{"compound": "orthorhombic Sn2InPd3", "space_group": "#63", "system": "(100) surface plane, 12.2-Å-thick slab", "method": "DFT (r2SCAN)", "density of states N(E) averaged over approximately EF ± 0.2 eV [states/eV per atom]": 0.458}
{"compound": "Y3CBi", "space_group": "P4/mbm", "system": "(100) surface, 10.3 Å film", "method": "DFT (PBEsol)", "density of states N(E) averaged over approximately EF ± 0.2 eV [states/eV per atom]": 0.857}
{"compound": "orthorhombic Sn2ZnBa", "space_group": "#63", "system": "(001) surface plane, 4.7-Å-thick slab", "method": "DFT (PBEsol)", "density of states N(E) averaged over approximately EF ± 0.2 eV [states/eV per atom]": 0.521}
{"compound": "rhombohedral ZnAgAu2", "space_group": "#166", "system": "(10-10) surface plane, 8.4-Å-thick slab", "method": "hybrid DFT (HSE06)", "remark": "doubtful: the cells may differ in a second way, such as a distortion that only some of them made, so their differences needn't come from the stated change", "density of states N(E) averaged over approximately EF ± 0.2 eV [states/eV per atom]": 0.265}
{"compound": "Pd2YSb", "system": "(11-20)-oriented slab, ~11 Å thick, indexed on the ordered crystal's axes, outermost Pd replaced by Au", "method": "DFT (r2SCAN)", "density of states N(E) averaged over approximately EF ± 0.2 eV [states/eV per atom]": 0.501}
{"compound": "NbPdSi", "space_group": "P-62m", "method": "HSE12s", "density of states N(E) averaged over approximately EF ± 0.2 eV [states/eV per atom]": 0.718}
{"compound": "Ni2Ga2Al", "space_group": "P-3m1", "system": "(11-20) surface, 6.0 Å film", "method": "TASK", "density of states N(E) averaged over approximately EF ± 0.2 eV [states/eV per atom]": 0.409}
{"compound": "cubic RhSr2", "space_group": "#225", "method": "WC", "density of states N(E) averaged over approximately EF ± 0.2 eV [states/eV per atom]": 0.952, "mean magnitude of the group velocity on the Fermi surface [10⁵ m/s]": 3.347}
{"compound": "CsF2", "space_group": "I4/mmm", "method": "DFT (PBEsol)", "density of states N(E) averaged over approximately EF ± 0.2 eV [states/eV per atom]": 0.465, "mean magnitude of the group velocity on the Fermi surface [10⁵ m/s]": 4.929}
{"compound": "cubic CuBaSi", "space_group": "#198", "system": "(001) surface plane, 9.8-Å-thick slab", "method": "DFT (PBEsol)", "density of states N(E) averaged over approximately EF ± 0.2 eV [states/eV per atom]": 0.607}
{"compound": "monoclinic SnRhY2", "space_group": "#11", "system": "(100) surface plane, 11.6-Å-thick slab", "method": "DFT (LDA)", "density of states N(E) averaged over approximately EF ± 0.2 eV [states/eV per atom]": 0.780}
{"compound": "Ni5Mn", "system": "(10-10)-oriented slab, film thickness ca. 7 Å, Miller–Bravais indices {11-20} in the hexagonal parent, Pd substitution at the outermost Ni positions", "method": "DFT (PBEsol)", "density of states N(E) averaged over approximately EF ± 0.2 eV [states/eV per atom]": 1.421, "spin polarization around the Fermi energy [%]": -33.30, "highest spin moment of any atom [Bohr magnetons]": 3.376}
{"compound": "AlCuCoIr", "system": "(110)-oriented slab, ca. 8 Å thick, outermost aluminum exchanged for ruthenium", "method": "hybrid DFT (HSE06)", "density of states N(E) averaged over approximately EF ± 0.2 eV [states/eV per atom]": 0.307, "spin polarization around the Fermi energy [%]": -34.46, "highest spin moment of any atom [Bohr magnetons]": 2.284}
{"compound": "tetragonal Au6NiPd", "space_group": "#139", "system": "(100) surface plane, 8.1-Å-thick slab", "method": "DFT (PBEsol)", "remark": "doubtful", "density of states N(E) averaged over approximately EF ± 0.2 eV [states/eV per atom]": 0.661}
{"compound": "orthorhombic Sc2SbS", "space_group": "#62", "system": "(001) surface plane, 13.1-Å-thick slab", "method": "DFT (r2SCAN)", "density of states N(E) averaged over approximately EF ± 0.2 eV [states/eV per atom]": 0.844}
{"compound": "orthorhombic Sn4RhLa2", "space_group": "#38", "system": "(110) surface plane, 6.5-Å-thick slab", "method": "optB88-vdW", "density of states N(E) averaged over approximately EF ± 0.2 eV [states/eV per atom]": 0.466}
{"compound": "orthorhombic FeMnB2", "space_group": "#38", "system": "(010) surface plane, 4.3-Å-thick slab", "method": "HISS", "density of states N(E) averaged over approximately EF ± 0.2 eV [states/eV per atom]": 0.226, "spin polarization around the Fermi energy [%]": 52.76, "highest spin moment of any atom [Bohr magnetons]": 3.891}
{"compound": "YPdAl", "space_group": "Pnma", "system": "(001) surface, 15.3 Å film", "method": "MS1", "density of states N(E) averaged over approximately EF ± 0.2 eV [states/eV per atom]": 0.607}
{"compound": "orthorhombic Rh2B", "space_group": "#62", "system": "(010) surface plane, 5.7-Å-thick slab", "method": "SG4", "density of states N(E) averaged over approximately EF ± 0.2 eV [states/eV per atom]": 1.127}
{"compound": "cubic SnFeMn2", "space_group": "#216", "system": "(110) surface plane, 4.2-Å-thick slab", "method": "HISS", "density of states N(E) averaged over approximately EF ± 0.2 eV [states/eV per atom]": 0.325, "spin polarization around the Fermi energy [%]": -18.67, "highest spin moment of any atom [Bohr magnetons]": 4.443}
{"compound": "rhombohedral CoRhLa6", "space_group": "#148", "system": "(10-10) surface plane, 9.7-Å-thick slab", "method": "DFT (r2SCAN)", "density of states N(E) averaged over approximately EF ± 0.2 eV [states/eV per atom]": 1.169}
{"compound": "CoPdNi4", "space_group": "P3m1", "system": "(11-20) surface, 6.3 Å film", "method": "DFT (r2SCAN)", "density of states N(E) averaged over approximately EF ± 0.2 eV [states/eV per atom]": 1.078, "spin polarization around the Fermi energy [%]": -69.99, "highest spin moment of any atom [Bohr magnetons]": 2.081}
{"compound": "tetragonal Co2BaGe2", "space_group": "#139", "system": "(100) surface plane, 5.9-Å-thick slab", "method": "DFT (PBEsol)", "density of states N(E) averaged over approximately EF ± 0.2 eV [states/eV per atom]": 0.814}
{"compound": "monoclinic Ir3Y", "space_group": "#12", "system": "(100) surface plane, 4.3-Å-thick slab", "method": "vdW-DF-cx", "density of states N(E) averaged over approximately EF ± 0.2 eV [states/eV per atom]": 1.139}
{"compound": "tetragonal Ga2Pt2Ba", "space_group": "#129", "method": "DFT (PBEsol)", "density of states N(E) averaged over approximately EF ± 0.2 eV [states/eV per atom]": 0.567}
{"compound": "Ti3Nb3GeSi2", "space_group": "P-62m", "method": "hybrid DFT (HSE06)", "density of states N(E) averaged over approximately EF ± 0.2 eV [states/eV per atom]": 0.449}
{"compound": "orthorhombic In2Te", "space_group": "#63", "system": "(010) surface plane, 12.9-Å-thick slab", "method": "DFT (PBEsol)", "density of states N(E) averaged over approximately EF ± 0.2 eV [states/eV per atom]": 0.358}
{"compound": "Co5Pd", "space_group": "P-3m1", "method": "hybrid DFT (HSE06)", "remark": "doubtful: the run may have ended in a false, metastable or unconverged electronic or spin state", "density of states N(E) averaged over approximately EF ± 0.2 eV [states/eV per atom]": 0.493, "spin polarization around the Fermi energy [%]": -55.23, "highest spin moment of any atom [Bohr magnetons]": 2.131}
{"compound": "tetragonal NiPdPtCo", "space_group": "#119", "method": "vdW-DF-cx", "density of states N(E) averaged over approximately EF ± 0.2 eV [states/eV per atom]": 1.264, "mean magnitude of the group velocity on the Fermi surface [10⁵ m/s]": 2.807, "spin polarization around the Fermi energy [%]": -63.48, "highest spin moment of any atom [Bohr magnetons]": 1.853}
{"compound": "cubic SnNiSc", "space_group": "#216", "system": "(110) surface plane, 4.3-Å-thick slab", "method": "vdW-DF-cx", "density of states N(E) averaged over approximately EF ± 0.2 eV [states/eV per atom]": 1.144}
{"compound": "Mo2WTa3", "system": "(100)-oriented slab, approximately 9 Å thick, indexed in the unit cell of the ordered structure", "method": "TM", "density of states N(E) averaged over approximately EF ± 0.2 eV [states/eV per atom]": 0.850}
{"compound": "Ta3B2", "system": "(101) film, about 9 Å thick, with Nb for the outermost Ta", "method": "DFT (PBEsol)", "density of states N(E) averaged over approximately EF ± 0.2 eV [states/eV per atom]": 0.489}